1. interstitial-type H defect in an electrode/dielectric/electrode stack of Ru(0001) and amorphous Al$_{2}$O$_{3}$, 3.4 Å off the electrode's outermost plane at interface 1, located in a-Al$_{2}$O$_{3}$, 10.5×10¹³ per cm²: r2SCAN meta-GGA (remark: one site in one model; only its sign was checked against measurements) Δφ$_{bn}$ (positive if EWF rises) -1.00 eV